{"formula": "orthorhombic BaLaAuTe2Se", "sg": "Cmcm, no. 63", "case": "positive charge carriers (holes)", "xc": "r²SCAN+SOC", "remark": "The undoped crystal's own electrons and holes change the coefficient by 10 μV/K or more up to 10¹⁸ per cm³ at 900 K, and the second set's often at heavier doping and lower temperature too. Those values hang on the gap, and on giving electrons and holes the same relaxation time. r2SCAN usually makes a gap too narrow. HSE06 gives these bands a gap of 1.31 eV", "Seebeck coefficient at 600 K and a carrier concentration of 1e+18 cm⁻³ [uV/K]": 528, "Seebeck coefficient at 600 K and a carrier concentration of 1e+19 cm⁻³ [uV/K]": 334, "Seebeck coefficient at 600 K and a carrier concentration of 1e+20 cm⁻³ [uV/K]": 170, "Seebeck coefficient at 600 K and a carrier concentration of 1e+21 cm⁻³ [uV/K]": 68}
{"formula": "IrP2", "sg": "P21/c", "case": "holes", "xc": "HSE06+SOC", "Seebeck coefficient at 300 K and a carrier concentration of 1e+18 cm⁻³ [uV/K]": 461, "Seebeck coefficient at 300 K and a carrier concentration of 1e+19 cm⁻³ [uV/K]": 269, "Seebeck coefficient at 300 K and a carrier concentration of 1e+20 cm⁻³ [uV/K]": 123, "Seebeck coefficient at 300 K and a carrier concentration of 1e+21 cm⁻³ [uV/K]": 54}
{"formula": "NdAlO3", "sg": "R-3c", "case": "at 600 K", "xc": "r²SCAN", "lattice thermal conductivity [W/(m·K)]": 4.4, "lattice thermal conductivity without isotope scattering [W/(m·K)]": 4.4, "lattice thermal conductivity at a grain size of 100 nm [W/(m·K)]": 4.0, "lattice thermal diffusivity α_L [mm²/s]": 1.2, "isochoric volumetric heat capacity [MJ/(m³ K)]": 3.58, "heat-capacity-weighted phonon–phonon linewidth in per cent of frequency": 5.1}
{"formula": "K2S3O6", "sg": "Pnma", "xc": "r²SCAN", "largest phonon frequency in the Brillouin zone [cm-1]": 1273, "highest longitudinal-optic mode frequency at the Brillouin zone centre [cm-1]": 1271, "centroid of the phonon DOS [cm-1]": 416, "Debye temperature from the mean lattice vibrational frequency [K]": 799, "maximum phonon gap width Δω_max [cm-1]": 339, "E_ZPE [meV/atom]": 77.4}
{"formula": "orthorhombic Cs2Mn3Te4", "sg": "Ibam, no. 72", "xc": "r²SCAN+rVV10", "gravimetric heat capacity at constant volume (298 K) [J/(g K)]": 0.232}
{"formula": "orthorhombic Cu3VTe2Se2", "sg": "Cmm2, no. 35", "xc": "r²SCAN+SOC", "remark": "The undoped crystal's own electrons and holes change the coefficient by 10 μV/K or more up to 10¹⁸ per cm³ at 600 K and up to 10¹⁹ at 900 K, and the second set's often at heavier doping and lower temperature too. Those values hang on the gap, and on giving electrons and holes the same relaxation time. r2SCAN usually makes a gap too narrow", "600 K thermoelectric power (TEP) without doping [uV/K]": 379, "900 K thermoelectric power (TEP) without doping [uV/K]": 295}
{"formula": "orthorhombic Ag2MgGeS4", "sg": "Pmn2_1, no. 31", "xc": "r²SCAN", "gravimetric heat capacity at constant volume (298 K) [J/(g K)]": 0.410}
{"formula": "tetragonal LaMg4Ga3", "sg": "P4/mmm, no. 123", "xc": "r²SCAN", "electron-phonon resistivity at 300 K [uOhm cm]": 15}
{"formula": "orthorhombic BaAu2SiS4", "sg": "I222, no. 23", "case": "positive charge carriers (holes)", "xc": "HSE06+SOC", "Seebeck coefficient at 900 K and a carrier concentration of 1e+18 cm⁻³ [uV/K]": 549, "Seebeck coefficient at 900 K and a carrier concentration of 1e+19 cm⁻³ [uV/K]": 352, "Seebeck coefficient at 900 K and a carrier concentration of 1e+20 cm⁻³ [uV/K]": 167}
{"formula": "monoclinic AgCdAlTe3", "sg": "Cm, no. 8", "xc": "r²SCAN+rVV10 and r²SCAN", "elastic stiffness constant C44 [GPa]": 17.7, "elastic stiffness constant C55 [GPa]": 16.7, "elastic stiffness constant C66 [GPa]": 10.6, "elastic stiffness constant C15 [GPa]": -2.1, "elastic stiffness constant C25 [GPa]": -4.9, "elastic stiffness constant C35 [GPa]": 6.3}
{"formula": "jadeite (NaAlSi2O6)", "sg": "C2/c, no. 15", "xc": "r²SCAN", "calculated lowest direct bandgap [eV]": 6.35}
{"formula": "tetragonal MgCr5S8", "sg": "I-4m2, no. 119", "xc": "r²SCAN", "1D u_rms(Mg) at 298 K [Å]": 0.093, "1D u_rms(Cr) at 298 K [Å]": 0.082, "1D u_rms(S) at 298 K [Å]": 0.084}
{"formula": "B1 CsH", "case": "positive charge carriers (holes)", "xc": "HSE06+SOC", "Seebeck coefficient at 600 K and a carrier concentration of 1e+18 cm⁻³ [uV/K]": 663, "Seebeck coefficient at 600 K and a carrier concentration of 1e+19 cm⁻³ [uV/K]": 465, "Seebeck coefficient at 600 K and a carrier concentration of 1e+20 cm⁻³ [uV/K]": 271, "Seebeck coefficient at 600 K and a carrier concentration of 1e+21 cm⁻³ [uV/K]": 109}
{"formula": "orthorhombic NiPtO4", "sg": "Cmmm, no. 65", "case": "at 600 K", "xc": "r²SCAN+U", "upper cut-off frequency enclosing 50% of the integrated spectral thermal conductivity κ(ω) for 100 nm grains [cm-1]": 123, "upper cut-off frequency enclosing 90% of the integrated spectral thermal conductivity κ(ω) for 100 nm grains [cm-1]": 258}
{"formula": "trigonal CaZn7O8", "sg": "P3m1, no. 156", "xc": "r²SCAN+SOC", "intrinsic carrier concentration at 900 K [cm⁻³]": 6.8e+15}
{"formula": "Cu2HgSiSe2S2", "sg": "C2", "xc": "r²SCAN", "gravimetric heat capacity at constant volume (298 K) [J/(g K)]": 0.316}